| Formula | Symmetry | Theory | Heat of formation [eV atom⁻¹] |
|---|---|---|---|
| RbBeGaBr4 | P21/m | r2SCAN+rVV10 | -1.2 |
| PrGeBO$_5$ | No. 144 | DFT-r2SCAN | -2.7 |
| TaRh$_5$ | No. 65 | DFT-r2SCAN | -0.4 |
| LaRhPdGa2 | I-4m2 | DFT-r2SCAN | -0.9 |
| C$_{28}$H$_{18}$N$_4$O$_8$Zn$_2$ | No. 2 | r2SCAN+rVV10 | -0.3 |
| Sc$_2$Pt$_4$SnSi | No. 38 | DFT-r2SCAN | -1.0 |
| IrCuZn | No. 12 | DFT-r2SCAN | -0.1 |
| KCaAsI$_6$ | No. 149 | r2SCAN+rVV10 | -1.0 |
| HgZrF$_6$ | No. 225 | DFT-r2SCAN | -3.1 |
| Fr4IBr3 | Cmmm | r2SCAN+rVV10 | -1.9 |
| RaSrO$_2$ | No. 166 | DFT-r2SCAN | -2.7 |
| ordered BeI$_{1.5}$Cl$_{0.5}$ | No. 8 | r2SCAN+rVV10 | -0.9 |
| Ba6SbP2I3 | C2/m | r2SCAN+rVV10 | -1.7 |
| Bi4(P2Se6)3 | P21/c | r2SCAN+rVV10 | -0.2 |
| SrSc(PO$_4$)$_2$ | No. 12 | DFT-r2SCAN | -2.9 |
| Li$_4$AlCr$_3$O$_8$ | No. 2 | r2SCAN+U | -2.6 |
| K$_3$NdTm$_2$S$_6$ | No. 12 | r2SCAN+rVV10 | -2.2 |
| Ba$_4$Pd$_2$CuZn | No. 187 | r2SCAN+rVV10 | -0.4 |
| Sn$_6$AsTe$_3$Se$_2$ | No. 12 | r2SCAN+rVV10 | -0.3 |
| Tl$_6$BrCl$_5$ | No. 12 | r2SCAN+rVV10 | -1.1 |
| La$_3$Ag$_4$In$_2$ | No. 12 | DFT-r2SCAN | -0.4 |
| CaMg$_{14}$Bi | No. 38 | DFT-r2SCAN | 0.0 |
| AuO | No. 12 | r2SCAN+rVV10 | -0.1 |
| La$_2$Ni$_4$Ga$_3$Al | No. 115 | DFT-r2SCAN | -0.6 |